Simulation summary

[DFT (r2SCAN)] CeCo2Si2 [I4/mmm, no. 139], non-spin-polarized: density ρ = 6.98 g/cm³, cohesive energy = 5.23 eV per atom, DOS at the Fermi level = 0.956 per eV per atom
[hybrid DFT (HSE06)] Be5TeS4 [P21, no. 4]: magnetic moment = 0.00 Bohr magnetons per atom